First-principles data

## gaseous BMeF2⁺, doublet, cation of: difluoro(methyl)borane
ωB97X-D3(BJ) results
remark: a structure keeps a stray imaginary mode
highest Hirshfeld-partitioned spin population at a single F center: 0.10

## gaseous TaF4(NH2)⁻, doublet, anion of: amidotetrafluorotantalum
ωB97X-D3(BJ) results
highest Hirshfeld-partitioned spin population at a single F center: 0.06
Hirshfeld spin density on the amido ligand: 0.06